Simulation summary

compound & space group & system & method & remark & result & experimental value \\
\hline
Pt$_4$PdAu & P4/mmm & neutral Au vacancy, 24-site supercell, all Δμ = 0 relative to the elemental phases & PBEsol & - & E$_{form}$ 1.0 eV & - \\
Ga$_6$P$_2$As$_3$Sb & Pmm2 & - & r²SCAN+SOC & doubtful: it includes the strain energy of another functional's geometry & E$_{form}$ -0.4 eV atom⁻¹ & - \\
Nb$_5$WPtAl & Pmm2 & - & r²SCAN & - & E$_{form}$ -0.3 eV atom⁻¹ & - \\
Mo4S5Te3 & Pm & neutral Mo-on-Te antisite (site 1 of 3), 24-atom cell, from the pure elements & r²SCAN+D3(BJ)-ATM & - & E$_{form}$ 4.3 eV & - \\
FrNa$_2$SbS$_4$ & I$\bar{4}$2m & (1 0 0) slab, film thickness 3.7 Å & r²SCAN+rVV10 & - & IP 5.9 eV & - \\
TlSe-type InGaTe$_2$ & I4/mcm & (1 0 0) slab, film thickness 12.4 Å & PET-OMat-S (machine-learned potential) & - & surface energy 0.1 J m-2 & - \\
Lu5ScAl2N & I4mm & - & HSE06 & - & E$_{form}$ -0.6 eV atom⁻¹ & - \\
Co$_2$NiCu & P3m1 & - & SevenNet-0 (machine-learned potential) & - & E$_{form}$ 0.1 eV atom⁻¹ & - \\
FePd$_3$ & I4/mmm & - & MEAM (force field) & - & C$_{44}$ 57.21 GPa; isotropic Poisson ratio (VRH) 0.381; longitudinal wave velocity of the polycrystalline aggregate 4.643 km s⁻¹; transverse wave speed c$_T$ in a polycrystalline solid 2.034 km s⁻¹; Debye temperature (elastic) 282.1 K & - \\
La$_5$Pt$_2$Sn & Fmmm & La-site Y (3-fold site), site fraction 1/20 & HSE12s & - & near-Fermi-level density of states (DOS, window half-width ≈ 0.4 eV) 0.795 states/eV per atom & - \\
Mg2Ga2S5 & P-3m1 & sheet, 1 layer & r²SCAN+D3(BJ) & - & IP 5.7 eV & - \\
YFeGe & I4/mmm & - & SevenNet-l3i5 (machine-learned potential) & - & bulk modulus B$_0$ 89 GPa & - \\
ZrSnSe$_4$ & Cmc2$_1$ & Se-site P (site 4 of 4), site fraction 1/24 & LDA & - & calculated E$_{gap}$ (HOMO-LUMO) 0.000 eV & - \\
Si5C & P-4m2 & S substituting for C, 1 in 8 & PBEsol & - & substitution energy -0.8 eV & - \\
Pb4O2SBr2 & C2/m & sheet, 1 layer & r²SCAN+rVV10 & - & cleaving energy 0.5 J m-2 & - \\
TaW$_2$Mo$_4$ & I4mm & neutral W-on-Ta antisite defect, 35-site supercell, all Δμ = 0 relative to the elemental phases & PET-OMAD-S (machine-learned potential) & - & E$_{form}$ 0.3 eV & - \\
IrZnGa4 & I4/mcm & neutral Zn vacancy, 24-atom cell, from the pure elements & r²SCAN+SOC & - & E$_{form}$ 0.9 eV & - \\
rutile SnO$_2$ & P4$_2$/mnm & (1 0 1) slab, film thickness 8.0 Å & r²SCAN & - & IP 7.5 eV & SnO2 (P42/mnm): ionisation energy = 7.9 eV (valence band maximum relative to vacuum) \\
FeCoPt$_4$Ni$_2$ & I4/mmm & (1 0 0) slab, film thickness 3.8 Å & r²SCAN & doubtful: it includes the strain energy of another functional's geometry & surface energy 2.3 J m-2 & - \\
PdNiSn$_4$ & P4/mmm & - & MACE-MPA-0 (machine-learned potential) & - & bulk modulus B$_0$ 76 GPa & - \\
TaNbW$_2$ & Fm$\bar{3}$m & neutral W-on-Ta antisite defect, 32-atom host supercell & HSE06 & - & near-Fermi-level density of states (DOS, window half-width ≈ 0.4 eV) 0.631 states/eV per atom & - \\
Ir2PdZn4 & I4/mmm & Cu substituting for Pd, 1 in 4 & r²SCAN+SOC & - & near-Fermi-level density of states (DOS, window half-width ≈ 0.4 eV) 0.271 states/eV per atom & - \\
TiAl$_2$ & I4$_1$/amd & Ti-site Zr, site fraction 1/8 & HISS & - & near-Fermi-level density of states (DOS, window half-width ≈ 0.4 eV) 0.302 states/eV per atom & - \\
Rb2TcF6 & P-3m1 & neutral Tc interstitial, 27-atom cell, from the pure elements & PET-OMAD-S (machine-learned potential) & - & E$_{form}$ 1.9 eV & - \\
SrAu$_3$Sn$_2$ & C2/m & (1 0 0) slab, film thickness 8.3 Å & PBEsol & - & surface energy 0.6 J m-2 & - \\
BaCu2In & R-3m & Sn substituting for In, 1 in 8 & r²SCAN & - & substitution energy -0.4 eV & - \\
Ge2Si & C2 & (001) surface, 12.1 Å film, hydrogen-capped & LDA & - & electron affinity χ 3.5 eV & - \\
GeSbTe$_3$ & - & 2D sheet & HSE06 & - & electron work function 5.1 eV & - \\
Ga$_6$SbAs$_5$ & P31m & Ga-site Cd (site 2 of 3), site fraction 1/18 & PBEsol & doubtful & substitution energy 0.8 eV & - \\
MnCo$_3$Ga$_2$ & P$\bar{3}$m1 & neutral Co-on-Ga antisite defect (site 1 of 3), 36-atom host supercell & PBEsol+DMFT & - & maximum PM-phase persistent d-shell moment 3.346 Bohr magnetons; maximum instantaneous local moment of a d shell 3.546 Bohr magnetons & - \\
Ag$_5$Sn & R32 & - & r²SCAN & - & D$_{calc}$ 9.989 g/cm³; average nearest-neighbor distance 2.942 angstrom; a-axis lattice constant 5.117 angstrom; unit-cell edge length c 14.47 angstrom; Ag–neighbour distance averaged over the 12 closest atoms 2.954 angstrom & - \\
Zr$_3$Ga$_7$ & C2/m & (1 0 0) slab, film thickness 15.0 Å & PBEsol & - & near-Fermi-level density of states (DOS, window half-width ≈ 0.2 eV) 0.410 states/eV per atom & - \\